First-principles data

Ti2Ge3Si in Amm2, spin-orbit: if heavy by isotropic Eliashberg theory in r2SCAN -> superconducting temperature by isotropic Eliashberg theory in r2SCAN, with any correction for spin-orbit coupling 0.0 K
Ga2GeS in I-42d, temperature: 900, bands: hse06, carriers: electrons, doping: 19 by strained cells' levels (r2SCAN, without spin-orbit coupling) -> electrons' deformation potential 7.7 eV
V2HoCaO6 in Pc by HSE06, on the structure from r2SCAN+U, of the electrons alone, at long wavelengths -> birefringence 0.099, refractive index 2.354
Zn2PN3 in Cmc21, temperature: 300, mass of: Zn, mass: 24.3 by Boltzmann equation in PET-MAD, on a structure that the potential relaxed and DFT didn't, with Zn's mass set to 24.3 -> share of the lattice thermal conductivity that is tunnelling between modes at 300 K by the Boltzmann equation in a learned potential, with one element's mass changed 0.78 %, share of the heat-carrying phonons' scattering that is by four-phonon collisions at 300 K by the Boltzmann equation in a learned potential, with one element's mass changed 3.1 %, free path beyond which half of the heat is carried at 300 K by the Boltzmann equation in a learned potential, with one element's mass changed 177.2 nm, lattice thermal conductivity along a at 300 K by the Boltzmann equation in a learned potential, with one element's mass changed 39.04 W/(m K), lattice thermal conductivity along b at 300 K by the Boltzmann equation in a learned potential, with one element's mass changed 41.88 W/(m K), lattice thermal conductivity along c at 300 K by the Boltzmann equation in a learned potential, with one element's mass changed 47.19 W/(m K)
TiTbSi in P4/nmm by DFT (r2SCAN) -> formation energy -0.73 eV per atom
Sr2Ag in C2/m by DFT (r2SCAN) -> volume 39.9 Å³ per atom
Ti2BaAs2O in P4/mmm by DFT (r2SCAN) -> density 5.48 g/cm³, energy above competing phases -36 meV/atom, cohesive energy 5.14 eV/atom, states at Fermi level 0.12 per eV per atom
Co2GeSi in P21 by DFT (r2SCAN) -> density 8.07 g/cm³, energy above competing phases 71 meV/atom, cohesive energy 4.70 eV/atom, states at Fermi level 0.19 per eV per atom
BaV2O10P2 in P21/c by r2SCAN+U -> theoretical least direct gap 2.21 eV, theoretical band gap with spin-orbit coupling 2.21 eV
Sn5Cu6Y3 in Immm by anisotropic Eliashberg theory in r2SCAN -> superconducting temperature by anisotropic Eliashberg theory in r2SCAN 0.0 K
GaTe in R3m by r2SCAN with the gap of HSE06, with independent particles -> highest principal refractive index at 1550 nm 3.13
Nb2Te4O13 in Pc by at 0 K, r2SCAN -> largest clamped Pockels coefficient r 19.14 pm/V, largest clamped n³r over the permittivity along the field 12.20 pm/V, clamped n³r in the best direction 197.8 pm/V